Relaxed structures from a DFT study of interstitial O near the interface of amorphous Al2O3 on amorphous SiO2

They can include metastable forms and reference structures, such as a clean host or a free molecule. Learned potentials proposed many of the starting structures, and made any amorphous part.

A periodic cell (Al52O149Si35, charge -2), relaxed in r2SCAN:
236
Lattice="11 0 0 0 11 0 0 0 24.3453" pbc="T T T"
Al 5.271 0.998 0.049
Al 2.37 8.434 0.031
Al 2.437 2.923 0.118
O 2.825 6.357 0.171
Si 7.103 7.402 0.208
O 4.188 8.673 0.323
O 1.003 1.935 0.374
Si 8.868 5.139 0.382
O 3.985 2.128 0.483
Al 5.956 4.788 0.523
O 2.444 10.31 0.615
Al 0.942 0.204 0.821
Al 10.464 2.779 0.854
O 7.611 4.337 1.1
O 6.046 6.521 1.139
O 9.358 1.557 1.22
Al 9.842 7.756 1.21
O 8.07 8.3 1.21
O 9.504 6.028 1.622
Al 3.896 9.956 1.622
O 5.156 0.201 1.688
O 2.603 3.703 1.749
O 1.863 8.009 1.685
Al 2.356 6.316 1.912
O 5.401 4.068 2.018
Al 4.126 2.919 2.147
O 10.89 3.522 2.398
Al 8.487 1.254 2.626
O 10.513 8.504 2.599
O 0.646 10.843 2.552
Al 7.396 9.076 2.808
O 7.478 10.819 2.799
O 1.147 5.53 2.895
Al 5.406 6.768 2.874
O 5.764 8.469 2.874
Al 1.265 9.164 2.897
Al 7.103 4.099 2.961
Al 10.283 5.132 2.96
O 7.054 2.262 3.1
Al 1.49 3.684 3.184
O 3.663 6.422 3.166
O 3.094 9.836 3.181
Al 5.9 0.852 3.251
O 4.387 1.971 3.604
O 8.726 4.376 3.659
O 1.649 1.989 3.873
O 6.336 5.602 3.876
Al 0.324 0.857 3.96
O 9.595 1.322 4.002
O 8.363 8.348 4.059
O 10.16 6.234 4.309
Al 10.192 7.962 4.327
O 2.736 4.064 4.42
O 0.991 8.496 4.519
Al 3.861 10.25 4.702
O 5.538 10.814 4.675
Al 3.039 5.737 4.793
Al 3.137 2.317 4.978
Al 9.131 5.15 5.336
O 10.881 3.272 5.406
Al 9.416 2.326 5.455
O 0.248 10.859 5.468
O 2.971 0.5 5.586
O 3.579 8.757 5.614
Al 6.222 5.914 5.731
O 4.422 5.666 5.808
Al 7.893 8.182 5.787
O 7.993 6.352 5.963
Al 1.89 8.282 5.984
O 8.385 3.615 6.052
O 2.015 6.544 6.146
O 6.108 7.713 6.128
O 7.977 10.008 6.091
Al 6.507 0.002 6.23
O 9.831 8.31 6.16
Al 9.696 10.394 6.459
Al 1.597 0.099 6.618
O 6.576 1.651 6.561
O 3.552 2.923 6.654
O 10.314 5.445 6.699
O 9.489 1.192 6.772
Al 4.746 8.497 6.909
Al 0.018 3.897 7.018
O 6.13 4.565 6.981
Al 7.125 3.137 7.162
Al 4.381 4.491 7.271
O 1.704 9.456 7.341
O 5.599 9.983 7.278
Al 9.851 6.859 7.631
O 1.269 1.459 7.656
O 1.59 4.191 7.666
Al 1.888 5.894 7.896
Al 2.559 2.748 8.241
O 10.158 10.437 8.184
O 3.602 5.803 8.336
Al 10.543 1.283 8.368
O 10.15 3.087 8.354
O 0.487 6.91 8.462
O 8.806 8.081 8.517
O 4.001 8.679 8.514
O 8.736 5.653 8.713
O 4.319 3.522 8.944
O 7.375 3.263 8.954
Al 2.459 9.362 9.04
Al 5.718 9.579 9.04
Al 8.972 9.676 9.244
Al 8.995 4.005 9.334
O 7.355 10.339 9.318
Al 7.774 6.957 9.393
O 6.241 7.849 9.578
O 2.288 10.843 9.841
O 5.043 10.996 9.838
O 1.997 2.684 9.927
Al 5.858 3.541 9.896
Al 3.76 5.279 10.136
O 1.787 5.401 10.134
O 10.878 1.047 10.173
Al 0.706 6.832 10.252
O 1.921 8.153 10.305
O 5.635 5.212 10.39
Al 6.76 0.514 10.66
Al 1.704 1.165 10.807
O 9.593 9.845 10.835
O 8.38 1.213 10.889
O 9.808 4.128 10.864
O 7.8 6.655 11.111
O 4.019 6.822 11.092
Si 9.726 0.397 11.199
O 5.965 2.316 11.174
Al 5.879 6.899 11.188
O 10.322 7.196 11.16
Al 1.574 3.894 11.262
Al 4.439 10.715 11.48
Si 2.946 7.924 11.625
O 3.377 4.118 11.67
O 3.659 9.262 11.943
O 3.239 0.877 12.122
Si 9.061 7.002 12.137
O 6.059 10.8 12.062
O 1.053 2.309 12.167
O 7.628 3.891 12.228
Si 9.2 4.222 12.366
O 0.945 4.891 12.585
O 10.285 0.579 12.709
Si 6.504 2.843 12.677
O 1.989 7.301 12.75
O 6.006 7.712 12.712
O 9.295 5.681 13.03
O 8.574 8.16 13.127
Si 10.886 1.975 13.282
O 5.368 3.808 13.341
Si 3.77 3.99 13.274
O 9.81 3.14 13.357
Si 1.663 5.918 13.57
O 7.006 1.694 13.675
Si 3.396 1.078 13.762
Si 7.056 8.328 13.768
O 3.165 2.668 14
O 3.114 5.274 14.025
O 6.961 9.877 14.175
O 4.791 0.548 14.336
O 2.276 0.206 14.523
Si 6.42 0.362 14.49
O 0.301 1.79 14.814
O 0.715 6.332 14.792
O 6.918 7.471 15.144
Si 1.13 0.64 15.574
O 6.855 0.545 16.035
O 0.268 10.367 15.958
Si 10.954 6.558 16.19
O 9.742 5.517 16.443
O 10.363 8.04 16.372
Si 6.705 7.764 16.729
O 1.754 1.282 16.901
O 6.869 9.29 17.077
Si 10.527 9.483 17.096
O 5.229 7.163 17.151
O 1.042 6.315 17.35
Si 7.596 10.853 17.383
O 9.137 10.136 17.487
O 7.692 6.78 17.558
O 8.364 1.451 17.682
O 1.509 3.739 17.74
Si 8.767 5.626 17.749
O 3.016 8.316 17.865
O 8.095 4.178 17.959
Si 1.73 2.214 18.192
Si 4.065 7.112 18.226
Si 1.734 5.238 18.302
O 3.292 5.668 18.3
O 0.565 9.3 18.375
Si 8.061 2.692 18.61
O 3.168 2.084 18.926
Si 2.07 9.096 18.926
O 6.761 10.912 18.854
O 9.661 6.119 19.032
O 0.653 1.65 19.293
O 2.735 10.519 19.293
O 6.601 2.49 19.351
O 9.173 2.743 19.821
O 1.023 5.268 19.771
O 4.563 7.318 19.782
Si 6.314 0.996 19.931
Si 3.282 0.865 19.99
Si 10.595 5.839 20.313
O 2.185 8.19 20.293
O 4.793 0.761 20.436
Si 0.713 1.424 20.908
Si 3.515 7.57 20.992
O 7.084 0.858 21.343
O 2.298 1.222 21.262
Si 9.573 3.283 21.268
O 9.743 4.867 21.284
O 10.932 7.035 21.313
O 10.897 0.163 21.49
O 0.039 2.683 21.664
O 3.245 6.238 21.881
O 4.213 8.626 22.013
O 9.798 9.034 22.299
O 8.443 2.885 22.352
Si 10.96 7.937 22.628
Si 7.685 1.491 22.679
Si 10.068 10.551 22.75
O 1.474 8.432 22.925
O 8.738 0.356 23.12
O 2.435 4.085 23.23
Si 3.36 5.396 23.255
Si 5.018 9.119 23.288
O 5.108 10.687 23.32
O 6.431 8.328 23.451
O 4.898 4.951 23.553
O 7.986 6.221 23.843
O 6.651 1.859 23.87
O 10.508 7.304 24.053
O 10.855 10.41 24.146
O 9.973 4.14 24.214

A periodic cell (Al52O149Si35, charge +1, net moment 1 μB), relaxed in r2SCAN:
236
Lattice="11 0 0 0 11 0 0 0 24.3453" pbc="T T T"
Al 2.395 8.444 0.048
Al 5.327 1.029 0.091
Al 2.46 2.928 0.127
O 2.869 6.37 0.198
Si 7.112 7.453 0.233
O 1.003 1.963 0.349
O 4.194 8.749 0.316
Si 8.883 5.2 0.412
O 4.035 2.172 0.482
Al 5.972 4.84 0.556
O 2.385 10.33 0.599
Al 0.872 0.223 0.764
Al 10.478 2.826 0.831
O 7.629 4.383 1.118
O 9.388 1.568 1.171
O 6.052 6.568 1.158
Al 9.839 7.809 1.23
O 8.076 8.348 1.236
Al 3.842 10.032 1.606
O 5.14 0.223 1.707
O 9.512 6.086 1.655
O 1.874 8.027 1.698
O 2.602 3.7 1.764
Al 2.369 6.339 1.926
O 5.409 4.117 2.043
Al 4.144 2.952 2.154
O 10.881 3.547 2.403
O 0.614 10.871 2.511
Al 8.489 1.279 2.577
O 10.514 8.545 2.615
Al 7.394 9.108 2.828
O 7.478 10.852 2.792
O 1.153 5.548 2.915
Al 5.412 6.795 2.9
O 5.778 8.484 2.938
Al 1.261 9.201 2.887
Al 7.091 4.126 2.967
Al 10.313 5.171 2.959
O 7.072 2.296 3.096
Al 1.491 3.688 3.194
O 3.668 6.439 3.183
O 3.069 9.884 3.176
Al 5.908 0.88 3.253
O 4.395 2.005 3.615
O 8.73 4.441 3.663
Al 0.305 0.867 3.927
O 1.627 2.005 3.904
O 6.346 5.618 3.905
O 9.587 1.362 3.97
O 8.371 8.375 4.077
O 10.155 6.264 4.33
Al 10.188 8.012 4.335
O 2.727 4.08 4.435
O 0.979 8.536 4.52
Al 3.858 10.275 4.69
O 5.536 10.84 4.671
Al 3.026 5.758 4.789
Al 3.142 2.338 4.981
Al 9.399 2.338 5.434
O 10.842 3.327 5.401
Al 9.118 5.171 5.351
O 0.23 10.884 5.453
O 2.978 0.526 5.59
O 3.555 8.788 5.616
Al 6.213 5.934 5.75
O 4.407 5.696 5.816
Al 7.872 8.206 5.793
O 8.363 3.63 6.036
O 7.992 6.377 5.989
Al 1.87 8.313 5.981
O 1.99 6.574 6.139
O 6.095 7.723 6.147
O 7.968 10.028 6.098
Al 6.495 0.019 6.216
O 9.831 8.336 6.178
Al 9.687 10.404 6.454
Al 1.586 0.136 6.584
O 6.564 1.661 6.586
O 3.531 2.949 6.669
O 10.29 5.469 6.716
O 9.488 1.213 6.758
Al 4.721 8.508 6.897
Al 10.991 3.915 7.027
O 6.105 4.588 7.01
Al 7.105 3.158 7.154
Al 4.345 4.531 7.263
O 1.675 9.501 7.35
O 5.591 9.986 7.255
Al 9.822 6.913 7.615
O 1.26 1.449 7.689
O 1.561 4.22 7.668
Al 1.853 5.93 7.875
Al 2.528 2.784 8.239
O 10.123 10.459 8.194
Al 10.509 1.296 8.347
O 3.565 5.857 8.332
O 10.128 3.101 8.366
O 0.458 6.958 8.454
O 8.757 8.109 8.514
O 3.981 8.734 8.522
O 8.718 5.683 8.732
O 7.359 3.281 8.953
O 4.256 3.583 8.96
Al 2.413 9.368 9.017
Al 5.702 9.595 8.998
Al 8.933 9.696 9.242
Al 8.977 4.035 9.338
O 7.318 10.371 9.328
Al 7.737 6.982 9.396
O 6.207 7.893 9.597
O 5.048 0.1 9.719
Al 5.827 3.618 9.838
O 1.922 2.706 9.921
O 2.417 10.845 9.961
Al 3.719 5.312 10.126
O 1.749 5.438 10.126
O 10.826 1.022 10.181
Al 0.664 6.865 10.239
O 1.879 8.194 10.313
O 5.609 5.263 10.388
Al 6.662 0.622 10.525
Al 1.577 1.223 10.813
O 8.287 1.211 10.932
O 9.775 4.149 10.882
O 9.518 9.856 10.853
O 5.908 2.373 11.106
O 7.766 6.725 11.128
O 3.984 6.846 11.112
Al 4.017 10.809 11.11
Si 9.647 0.405 11.218
Al 1.508 3.939 11.243
Al 5.841 6.946 11.198
O 10.301 7.244 11.178
Si 2.92 7.964 11.626
O 3.314 4.127 11.661
O 3.677 9.305 11.878
O 5.806 10.883 11.95
O 3.07 0.96 12.062
Si 9.036 7.061 12.143
O 0.936 2.371 12.176
O 7.58 3.955 12.221
Si 9.158 4.279 12.377
Si 6.434 2.926 12.601
O 0.9 4.966 12.551
O 10.193 0.62 12.726
O 1.991 7.367 12.789
O 5.981 7.755 12.751
O 9.245 5.739 13.043
O 8.549 8.225 13.151
Si 10.787 2.019 13.306
O 5.304 3.832 13.323
Si 3.701 3.992 13.26
O 9.722 3.195 13.399
Si 6.077 0.211 13.515
O 6.851 1.655 13.517
Si 1.649 5.954 13.552
Si 3.219 1.077 13.699
Si 7.041 8.373 13.782
O 3.096 2.665 13.993
O 3.078 5.281 14.017
O 4.631 0.471 14.188
O 6.854 9.968 14.154
O 2.094 0.181 14.428
O 0.185 1.799 14.847
O 0.698 6.298 14.788
O 6.946 7.616 15.216
Si 1.034 0.639 15.568
O 0.111 10.444 16.1
Si 0.026 6.485 16.218
O 10.442 7.981 16.373
O 9.802 5.466 16.539
O 1.846 1.246 16.802
Si 6.703 7.665 16.797
O 7.626 0.742 17.059
O 5.314 6.948 17.19
Si 10.658 9.347 17.191
O 1.141 6.237 17.347
O 6.753 9.22 17.323
O 8.644 1.589 17.583
O 7.818 6.842 17.598
O 1.554 3.658 17.707
O 3.145 8.143 17.841
Si 8.875 5.678 17.854
O 9.281 9.797 17.91
Si 7.768 10.285 17.963
Si 1.811 2.133 18.128
O 8.134 4.254 18.133
Si 1.788 5.134 18.312
Si 4.144 6.935 18.281
O 3.36 5.513 18.366
O 0.724 9.134 18.378
Si 8.08 2.764 18.696
O 3.242 1.999 18.881
Si 2.233 8.964 18.891
O 6.601 2.271 19.101
O 9.755 6.201 19.112
O 2.859 10.422 19.087
O 0.708 1.527 19.182
O 7.295 10.756 19.439
O 1.051 5.15 19.759
O 4.67 7.218 19.807
Si 3.361 0.722 19.875
O 9.104 2.564 19.924
Si 6.401 0.969 20.074
O 4.887 0.5 20.244
O 2.312 8.143 20.294
Si 10.674 5.756 20.373
Si 0.791 1.33 20.805
Si 3.635 7.542 21.026
O 2.357 1 21.145
O 9.721 4.746 21.209
Si 9.716 3.16 21.319
O 10.801 0.212 21.395
O 6.824 1.413 21.533
O 0.259 2.695 21.492
O 0.089 6.83 21.46
O 3.321 6.239 21.917
O 4.317 8.655 21.983
O 9.931 8.953 22.141
O 8.819 2.657 22.556
Si 0.059 7.899 22.646
Si 10.023 10.48 22.626
Si 7.755 1.467 22.838
O 8.537 0.06 22.879
O 1.556 8.439 22.914
O 2.461 4.099 23.247
Si 3.401 5.396 23.29
Si 5.051 9.183 23.294
O 5.143 10.758 23.305
O 6.458 8.39 23.479
O 4.937 4.942 23.57
O 8.011 6.282 23.867
O 10.785 10.481 24.036
O 6.823 1.81 24.107
O 10.558 7.388 24.096
O 10.013 4.233 24.24

A periodic cell (Al52O149Si35, charge -1, net moment 1 μB), relaxed in r2SCAN:
236
Lattice="11 0 0 0 11 0 0 0 24.3453" pbc="T T T"
Al 2.387 8.423 0.036
Al 5.315 1.011 0.103
Al 2.47 2.927 0.127
O 2.862 6.364 0.186
Si 7.119 7.433 0.221
O 4.193 8.709 0.337
O 1.025 1.955 0.374
Si 8.905 5.185 0.405
O 4.029 2.156 0.498
Al 5.998 4.815 0.545
O 2.401 10.313 0.604
Al 0.895 0.216 0.779
Al 10.498 2.819 0.847
O 7.653 4.365 1.117
O 9.405 1.568 1.187
O 6.068 6.547 1.156
Al 9.85 7.792 1.217
O 8.083 8.334 1.222
Al 3.852 10.001 1.607
O 5.137 0.205 1.724
O 9.515 6.074 1.658
O 1.869 8.013 1.693
O 2.625 3.722 1.757
Al 2.375 6.325 1.918
O 5.433 4.104 2.04
Al 4.157 2.954 2.156
O 10.905 3.543 2.411
O 0.631 10.865 2.526
Al 8.496 1.274 2.58
O 10.517 8.537 2.604
Al 7.405 9.097 2.815
O 7.487 10.841 2.788
O 1.173 5.549 2.928
Al 5.426 6.779 2.888
O 5.79 8.471 2.929
Al 1.262 9.19 2.883
Al 7.127 4.116 2.971
Al 10.308 5.159 2.975
O 7.075 2.281 3.102
Al 1.508 3.696 3.186
O 3.681 6.437 3.172
O 3.078 9.862 3.179
Al 5.915 0.872 3.251
O 4.408 2.005 3.617
O 8.749 4.394 3.676
Al 0.321 0.881 3.929
O 1.658 2.001 3.879
O 6.355 5.615 3.903
O 9.594 1.348 3.976
O 8.377 8.376 4.072
O 10.171 6.262 4.328
Al 10.195 7.99 4.325
O 2.745 4.079 4.432
O 0.984 8.538 4.519
Al 3.863 10.272 4.687
O 5.542 10.835 4.674
Al 3.027 5.761 4.776
Al 3.149 2.339 4.974
Al 9.127 5.18 5.336
Al 9.411 2.352 5.425
O 10.884 3.281 5.417
O 0.245 10.89 5.456
O 2.987 0.525 5.589
O 3.56 8.79 5.621
Al 6.218 5.933 5.738
O 4.408 5.701 5.81
Al 7.885 8.206 5.786
O 7.998 6.379 5.993
Al 1.872 8.314 5.981
O 8.38 3.636 6.051
O 1.997 6.576 6.139
O 6.102 7.725 6.14
O 7.972 10.03 6.097
Al 6.501 0.022 6.219
O 9.835 8.34 6.172
Al 9.693 10.41 6.442
Al 1.596 0.137 6.585
O 6.558 1.661 6.597
O 3.534 2.948 6.665
O 10.3 5.462 6.716
O 9.487 1.214 6.752
Al 4.731 8.509 6.896
Al 10.998 3.915 7.019
O 6.107 4.586 6.999
Al 7.116 3.16 7.148
Al 4.347 4.532 7.254
O 5.602 9.985 7.261
O 1.69 9.504 7.354
Al 9.821 6.893 7.61
O 1.275 1.443 7.696
O 1.567 4.219 7.672
Al 1.853 5.929 7.872
Al 2.535 2.787 8.241
O 10.13 10.457 8.182
Al 10.518 1.296 8.339
O 3.568 5.855 8.329
O 10.142 3.095 8.364
O 0.462 6.957 8.454
O 8.763 8.104 8.508
O 3.994 8.733 8.522
O 8.72 5.68 8.733
O 7.371 3.285 8.946
O 4.269 3.581 8.95
Al 2.434 9.38 9.024
Al 5.713 9.59 9.006
Al 8.944 9.691 9.231
Al 8.993 4.033 9.332
O 7.328 10.365 9.332
Al 7.747 6.979 9.4
O 6.219 7.891 9.604
O 5.062 0.088 9.733
Al 5.839 3.619 9.829
O 1.939 2.711 9.925
O 2.437 10.852 9.971
Al 3.726 5.315 10.124
O 1.756 5.442 10.13
O 10.846 1.018 10.17
Al 0.677 6.869 10.239
O 1.893 8.199 10.304
O 5.618 5.264 10.377
Al 6.675 0.616 10.541
Al 1.599 1.227 10.821
O 9.543 9.847 10.835
O 8.31 1.202 10.919
O 9.814 4.146 10.866
O 5.924 2.374 11.093
O 7.781 6.711 11.126
O 3.998 6.849 11.104
Al 4.054 10.817 11.148
Si 9.671 0.395 11.206
Al 5.858 6.936 11.211
O 10.309 7.236 11.172
Al 1.518 3.945 11.256
Si 2.933 7.964 11.621
O 3.333 4.14 11.651
O 3.695 9.301 11.877
O 5.811 10.919 11.974
O 3.087 0.967 12.079
Si 9.049 7.046 12.147
O 0.949 2.367 12.174
O 7.605 3.954 12.168
Si 9.183 4.264 12.359
Si 6.461 2.932 12.587
O 0.924 4.953 12.579
O 10.224 0.598 12.709
O 1.988 7.367 12.765
O 6.002 7.713 12.768
O 9.27 5.717 13.032
O 8.565 8.199 13.153
Si 10.801 1.999 13.305
O 5.336 3.855 13.294
Si 3.733 4.024 13.251
O 9.721 3.164 13.371
O 6.898 1.674 13.498
Si 6.123 0.229 13.556
Si 1.662 5.965 13.565
Si 3.258 1.113 13.719
Si 7.058 8.342 13.813
O 3.127 2.704 13.985
O 3.116 5.319 13.999
O 6.89 9.945 14.088
O 4.67 0.516 14.196
O 2.152 0.233 14.472
O 0.194 1.784 14.837
O 0.733 6.337 14.801
O 6.968 7.62 15.243
Si 1.042 0.635 15.59
O 0.21 10.354 16.014
Si 0.009 6.508 16.223
O 10.379 7.977 16.369
O 6.884 0.316 16.506
O 9.84 5.422 16.482
O 1.749 1.276 16.866
Si 6.758 7.695 16.859
O 5.291 7.043 17.18
Si 10.589 9.377 17.156
O 1.128 6.297 17.358
O 7.738 6.604 17.531
O 6.912 9.152 17.458
O 8.506 1.327 17.738
O 1.575 3.723 17.7
O 9.245 9.95 17.744
Si 8.868 5.524 17.79
Si 7.749 10.666 17.758
O 3.125 8.251 17.876
O 8.281 4.051 18.059
Si 1.77 2.201 18.168
Si 1.79 5.199 18.317
Si 4.141 7.037 18.272
O 3.35 5.61 18.367
O 0.652 9.136 18.367
Si 8.126 2.56 18.673
O 3.211 2.035 18.885
Si 2.151 9.013 18.918
O 9.735 6.12 19.045
O 6.592 2.362 19.23
O 2.701 10.488 19.212
O 0.679 1.678 19.27
O 7.186 10.809 19.338
O 1.056 5.184 19.771
O 4.653 7.278 19.816
Si 3.314 0.79 19.921
O 9.09 2.514 20.007
Si 6.362 0.979 20.059
O 4.825 0.541 20.278
Si 10.64 5.764 20.331
O 2.264 8.146 20.302
Si 0.764 1.406 20.879
Si 3.597 7.554 21.016
O 2.349 1.155 21.208
O 9.724 4.776 21.225
O 10.899 0.164 21.43
Si 9.623 3.193 21.355
O 0.011 6.899 21.386
O 6.76 1.289 21.584
O 0.138 2.672 21.669
O 3.313 6.234 21.907
O 4.256 8.646 22.022
O 9.872 8.981 22.209
O 8.626 2.826 22.578
Si 0.01 7.9 22.627
Si 10.055 10.512 22.656
Si 7.707 1.518 22.836
O 8.63 0.2 22.927
O 1.512 8.419 22.923
O 2.473 4.091 23.243
Si 3.405 5.394 23.276
Si 5.035 9.156 23.305
O 5.117 10.726 23.348
O 6.447 8.364 23.474
O 4.94 4.943 23.577
O 8.011 6.254 23.862
O 6.797 1.806 24.146
O 10.53 7.335 24.072
O 10.805 10.455 24.079
O 10.05 4.226 24.253

A periodic cell (Al52O149Si35), relaxed in r2SCAN:
236
Lattice="11 0 0 0 11 0 0 0 24.3453" pbc="T T T"
Al 2.377 8.452 0.034
Al 5.347 1.023 0.102
Al 2.476 2.92 0.128
O 2.866 6.369 0.2
Si 7.119 7.455 0.237
O 1.012 1.966 0.338
O 4.177 8.757 0.299
Si 8.89 5.201 0.419
O 4.06 2.176 0.48
Al 5.979 4.845 0.574
O 2.36 10.335 0.587
Al 0.841 0.232 0.756
Al 10.492 2.834 0.833
O 7.635 4.382 1.121
O 9.423 1.556 1.172
O 6.06 6.573 1.164
Al 9.847 7.797 1.228
O 8.088 8.349 1.233
Al 3.819 10.041 1.591
O 5.131 0.212 1.708
O 9.514 6.083 1.663
O 1.873 8.04 1.691
O 2.618 3.697 1.756
Al 2.37 6.354 1.928
O 5.418 4.127 2.06
Al 4.158 2.958 2.158
O 10.9 3.553 2.398
O 0.604 10.885 2.507
Al 8.492 1.287 2.564
O 10.513 8.552 2.605
Al 7.402 9.114 2.823
O 7.481 10.856 2.776
O 1.173 5.555 2.922
Al 5.422 6.799 2.907
O 5.788 8.487 2.936
Al 1.25 9.216 2.878
Al 7.117 4.129 2.986
Al 10.306 5.165 2.982
O 7.068 2.293 3.086
Al 5.912 0.878 3.245
Al 1.504 3.699 3.182
O 3.675 6.457 3.177
O 3.061 9.898 3.168
O 4.401 2.003 3.614
O 8.743 4.404 3.676
Al 0.304 0.894 3.921
O 1.643 2.011 3.888
O 6.351 5.628 3.915
O 9.581 1.369 3.965
O 8.374 8.389 4.074
O 10.168 6.273 4.329
Al 10.189 8.003 4.328
O 2.747 4.087 4.423
O 0.975 8.559 4.511
Al 3.854 10.291 4.679
O 5.536 10.845 4.666
Al 3.022 5.769 4.773
Al 3.142 2.349 4.976
Al 9.122 5.193 5.338
Al 9.392 2.372 5.415
O 10.859 3.312 5.41
O 0.231 10.905 5.447
O 2.981 0.539 5.591
O 3.549 8.804 5.606
O 4.397 5.718 5.815
Al 6.211 5.945 5.75
Al 7.875 8.22 5.787
O 8.358 3.652 6.049
O 7.994 6.394 6.002
Al 1.863 8.331 5.968
O 1.981 6.591 6.12
O 6.093 7.736 6.141
O 7.96 10.044 6.096
Al 6.489 0.036 6.214
O 9.827 8.354 6.174
Al 9.681 10.425 6.436
Al 1.582 0.154 6.578
O 6.541 1.675 6.598
O 9.475 1.232 6.741
O 3.517 2.966 6.67
O 10.287 5.477 6.723
Al 4.715 8.519 6.884
Al 10.976 3.926 7.021
O 6.09 4.602 7.016
Al 7.098 3.173 7.149
O 5.583 9.996 7.246
Al 4.327 4.552 7.258
O 1.671 9.516 7.341
Al 9.801 6.912 7.605
O 1.254 1.458 7.694
O 1.543 4.235 7.674
Al 1.828 5.948 7.841
Al 2.51 2.805 8.239
O 10.112 10.475 8.18
Al 10.495 1.31 8.33
O 3.533 5.875 8.329
O 10.12 3.109 8.368
O 0.447 6.973 8.45
O 8.745 8.119 8.508
O 3.975 8.746 8.514
O 8.703 5.695 8.745
O 7.35 3.295 8.951
O 4.239 3.609 8.961
Al 2.407 9.382 9.006
Al 5.691 9.609 8.988
Al 8.92 9.71 9.222
Al 8.972 4.046 9.336
O 7.306 10.391 9.311
Al 7.729 6.998 9.402
O 6.202 7.915 9.608
O 5.034 0.119 9.696
Al 5.816 3.643 9.824
O 1.908 2.728 9.925
O 2.406 10.86 9.951
Al 3.696 5.327 10.12
O 10.813 1.03 10.172
O 1.731 5.454 10.158
Al 0.655 6.881 10.232
O 1.87 8.212 10.303
O 5.598 5.283 10.384
Al 6.648 0.645 10.501
Al 1.563 1.24 10.802
O 9.5 9.864 10.836
O 8.274 1.224 10.922
O 9.779 4.155 10.882
O 5.896 2.396 11.092
O 7.761 6.74 11.134
O 3.978 6.864 11.104
Al 4.006 10.829 11.091
Si 9.633 0.412 11.205
Al 5.833 6.958 11.203
O 10.299 7.251 11.186
Al 1.492 3.959 11.263
Si 2.913 7.98 11.613
O 3.305 4.144 11.665
O 3.671 9.322 11.862
O 5.784 10.914 11.923
O 3.064 0.983 12.045
Si 9.033 7.064 12.149
O 0.921 2.372 12.177
O 7.575 3.97 12.206
Si 9.155 4.281 12.374
Si 6.424 2.945 12.585
O 0.899 4.955 12.607
O 10.177 0.619 12.715
O 1.988 7.377 12.774
O 5.977 7.743 12.77
O 9.244 5.738 13.045
O 8.548 8.217 13.168
Si 10.772 2.014 13.303
O 5.301 3.851 13.316
Si 3.696 4.013 13.26
O 9.701 3.187 13.395
Si 6.067 0.229 13.488
O 6.84 1.673 13.498
Si 1.654 5.976 13.567
Si 3.213 1.095 13.681
Si 7.038 8.388 13.787
O 3.093 2.681 13.988
O 3.09 5.307 14.025
O 6.864 9.989 14.086
O 4.624 0.486 14.168
O 2.089 0.191 14.398
O 0.169 1.785 14.842
O 0.738 6.384 14.813
O 6.934 7.688 15.249
Si 1.035 0.629 15.552
O 0.134 10.419 16.084
Si 0.049 6.507 16.245
O 9.856 5.443 16.499
O 10.427 7.983 16.46
O 1.859 1.238 16.779
Si 6.679 7.566 16.82
O 6.995 10.252 16.957
O 5.335 6.747 17.198
Si 10.691 9.37 17.233
O 1.158 6.222 17.375
O 7.832 6.722 17.542
O 6.471 9.032 17.595
O 8.461 1.388 17.667
O 1.518 3.625 17.722
Si 8.902 5.57 17.808
O 3.21 8.065 17.83
O 8.24 4.106 18.02
O 9.383 9.897 18.017
Si 1.804 2.099 18.122
Si 8.086 10.843 18.074
Si 1.776 5.095 18.334
Si 4.171 6.835 18.294
O 3.353 5.436 18.403
O 0.818 9.14 18.358
Si 8.122 2.644 18.668
O 3.232 1.976 18.879
Si 2.322 8.934 18.863
O 2.987 10.378 19.036
O 9.739 6.093 19.1
O 0.704 1.452 19.153
O 6.601 2.364 19.186
O 7.402 10.904 19.554
O 1.051 5.116 19.784
O 4.702 7.14 19.814
Si 3.396 0.69 19.858
O 9.115 2.524 19.952
Si 6.416 1.063 20.154
O 4.913 0.537 20.281
O 2.364 8.132 20.278
Si 10.661 5.71 20.379
Si 0.788 1.266 20.78
Si 3.673 7.518 21.021
O 2.35 0.907 21.108
Si 9.74 3.111 21.329
O 9.75 4.701 21.257
O 10.777 0.168 21.371
O 0.066 6.83 21.428
O 0.291 2.642 21.469
O 6.764 1.523 21.637
O 3.332 6.236 21.93
O 4.35 8.645 21.967
O 9.901 8.924 22.155
O 8.889 2.6 22.601
Si 0.048 7.879 22.634
Si 9.994 10.457 22.612
O 8.5 0.028 22.848
Si 7.768 1.465 22.884
O 1.543 8.43 22.895
O 2.475 4.092 23.246
Si 3.409 5.393 23.301
Si 5.054 9.185 23.289
O 5.146 10.761 23.307
O 6.46 8.395 23.491
O 4.945 4.943 23.587
O 8.017 6.283 23.872
O 10.765 10.485 24.017
O 10.57 7.367 24.094
O 6.874 1.772 24.192
O 10.02 4.239 24.244
